DFT results

## Ba2YBiO6 (space group Pn-3)
DFT-r2SCAN results
calculated band-gap energy: 2.76 eV

## cubic Fe-Co compound Fe15Co (space group #221)
DFT-PBEsol results
ħω_p (majority spin): 4.1 eV
density of states at the Fermi energy in the majority spin channel: 0.71 per eV per atom
e–ph coupling parameter λ_maj of majority-spin electrons: 0.31
transport EPC parameter in the majority spin channel: 0.32
ωp for minority-spin electrons: 3.4 eV
minority-spin electronic density of states N_↓(EF): 0.26 per eV per atom

## HfZrS6 (space group Pm), at 600 K
r²SCAN+rVV10 results
cubic-to-harmonic force ratio in percent at classical thermal displacements: 23
four-phonon scattering as a percentage of all scattering of heat-carrying phonons: 14
Wigner coherence term as a percentage of total κL: 3

## wadeite-type Rb2TiSi3O9, free holes
HSE06 + spin-orbit coupling results
thermopower S with 1e+18 carriers/cm³ at 900 K: 856 uV/K
thermopower S with 1e+19 carriers/cm³ at 900 K: 658 uV/K
thermopower S with 1e+20 carriers/cm³ at 900 K: 460 uV/K
thermopower S with 1e+21 carriers/cm³ at 900 K: 262 uV/K